Simulation summary

delta′-NbN in P6$_{3}$/mmc, no. 194, (10-10) slab, film 7.7 angstroms in thickness
functional: PET-OMAD-S (machine-learned potential)
surface energy: 1.91 J/m²

HfNbO4 in No. 14, (001)-oriented surface, 5.3 Å thick film
functional: PBE
surface energy: 1.03 J/m²

orthorhombic NiCoFe$_{2}$ in Pmmm, no. 47, (1 1 0) slab, film 6.2 angstroms in thickness
functional: PBEsol
remark: doubtful: it includes the strain energy of another functional's geometry
surface energy: 2.75 J/m²

orthorhombic Ir$_{2}$Se$_{3}$ in Pbcn, no. 60, (0 1 0) slab, film 6.3 angstroms in thickness
functional: PBEsol
surface energy: 1.18 J/m²

SrCu2As2 in I4/mmm, (100) surface, 8.3 Å film
functional: r²SCAN
surface energy: 0.84 J/m²

GeSiO4 in Cmmm, (010) surface, 6.1 Å film
functional: PBEsol
surface energy: 0.91 J/m²

trigonal ordered Ga$_{0.5}$Al$_{0.5}$N in P3m1, no. 156, (11-20) slab, film 9.4 angstroms in thickness
functional: SCAN
remark: doubtful: it includes the strain energy of another functional's geometry
surface energy: 2.24 J/m²

rhombohedral Al$_{3}$Ga$_{2}$As$_{4}$Sb in R3m, no. 160, (11-20) slab, film 6.1 angstroms in thickness
functional: PBE+D3
remark: doubtful: it includes the strain energy of another functional's geometry
surface energy: 0.83 J/m²